r2SCAN meta-GGA gives a neutral interstitial Cu atom (Cu_{i}) in In8N5P3 (Pm, #6) (32-atom simulation cell) a DOS within ~0.4 eV of EF of 0.086 states/eV per atom.
DFT (PBEsol) predicts that a neutral S-on-Se antisite in Y8PtSe3S4 (R-3m) (32-atom cell, from the pure elements) has a defect formation enthalpy ΔHf of -0.51 eV.
MACE-MPA-0 (machine-learned potential) gives LaY2Cu (P4/mmm) an average volume per atom of 27.9 Å³ per atom.
DFT (PBEsol) gives Ba2La4Sb3O2 (I4/mmm) an elastic tensor component C33 of 86.09 GPa, an elastic tensor component C44 of 23.10 GPa, an isotropic Poisson ratio (VRH) of 0.277, a polycrystalline longitudinal sound velocity of 3.858 km s⁻¹, a vt (polycrystal) of 2.144 km s⁻¹ and a Debye temperature from elastic wave velocities of 230.1 K.
WC predicts that Pb substituting for Sb in Sr2Pd4P3Sb (P-4m2) (1 in 4) has a DOS within ~0.4 eV of EF of 0.502 states/eV per atom.
r2SCAN meta-GGA predicts that Bi substituting for Zr (Bi_{Zr}) in BaZrO3 (Imma, #74) (1/8 substitution) (remark: doubtful) has a substitutional energy of 8.81 eV.
SCAN+rVV10 predicts that Sc substituting for Hf (Sc_{Hf}) in Hf3Zr3RhSb2 (P31m, #157) (1/9 substitution) (remark: doubtful: it includes the strain energy of another functional's geometry) has a substitutional energy of -0.05 eV.
DFT (PBEsol) gives a (100)-oriented surface of Ti5In2Sb (I4/mmm, #139) (film thickness 6.2 Å) a vacuum work function of 4.16 eV.